DFT (r2SCAN) run on Ru (space group P63/mmc), vacancy-mediated Li diffusion, occupying the Ru lattice site, associated with a missing Ru atom (remark: this method missed its lab check on differences between solutes) finished: activation energy of diffusion with equilibrium vacancies = 4.56 eV, activation energy of diffusion at a fixed vacancy concentration = 1.74 eV
DFT (r2SCAN) run on TaC (space group Fm-3m), Ag migration by the vacancy mechanism, on Ta's site, paired with a vacancy of Ta, rich limits set by the pure elements or spontaneous vacancies, ignoring other compounds (remark: this method missed its lab check; diffusion in real samples may be far faster) finished: activation energy of diffusion with equilibrium vacancies (Ta-rich) = 7.33 eV, activation energy of diffusion with equilibrium vacancies (C-rich) = 6.70 eV
RPBE on r2SCAN geometries run on MoN (space group Pnma), Ru migration by the vacancy mechanism, on Mo's site, paired with a vacancy of Mo, axes b < c < a, rich limits set by the pure elements or spontaneous vacancies, ignoring other compounds (remark: the same calculation in r2SCAN missed its lab check; the perfect host can distort, which makes this less sure; a lower path may be missing; diffusion in real samples may be far faster) finished: activation energy of diffusion with equilibrium vacancies (Mo-rich) = 2.95 eV, activation energy of diffusion with equilibrium vacancies (N-rich) = 2.51 eV
optB86b-vdW on r2SCAN geometries run on RuTi (space group Pm-3m), V_Ru migration, self-diffusion, rich conditions limited only by precipitation of the pure elements or spontaneous vacancies, not by secondary compounds (remark: the same calculation in r2SCAN missed its lab check; an upper bound; diffusion in real samples may be far faster) finished: activation energy of diffusion with equilibrium vacancies (Ru-rich) = 6.77 eV, activation energy of diffusion with equilibrium vacancies (Ti-rich) = 5.24 eV